With r²SCAN ΔSCF on r²SCAN+rVV10 geometries, we obtain for a surface Al atom (bonded to 3 N, and to N of the adsorbate; level with the adsorbate-free surface's top heavy atom) beside intact adsorbed Hf(NEtMe)4 on bare, unpassivated (10-10) AlN (adsorption density 0.59 nm⁻²) (remark: its lab check passed, but had no case like this; partly dissociated, with a bond stretched by over 18%; its calibration, in a metal, may not carry over; at best metastable, as a reacted form is lower) a core-level Al 2p3/2 binding energy (from the vacuum level of the adsorbate-free surface, calibrated to one measured line) of 78.04 eV.

Calculations on an Al atom (bonded to 3 H and N, and to O of the surface) of intact adsorbed AlH3(NMe3) on α-Al2O3 (0001) (hydroxylated, bridging OH: 15.3 nm⁻²) (adsorption density 0.73 nm⁻²) with PBEsol ΔSCF on r²SCAN+rVV10 geometries (remark: its lab check passed, but had no case like this; its calibration, in a metal, may not carry over) yield a core-level Al 2p3/2 binding energy (from the vacuum level of the adsorbate-free surface, calibrated to one measured line) of 77.30 eV.

Calculations on an Al atom (in C2H6Al; bonded to 2 C, and to 4 Cu of the surface) of the adsorbed product of the step AlMe3 → AlMe2* + Me* on bare Cu(100) surface (adsorption density 0.99 nm⁻²) with r²SCAN ΔSCF on r²SCAN+rVV10 geometries (remark: its lab check passed, but had no case like this; its calibration, in a metal, may not carry over; the product may have lower forms) yield a core-level Al 2p3/2 binding energy (from the Fermi level, calibrated to one measured line) of 72.33 eV.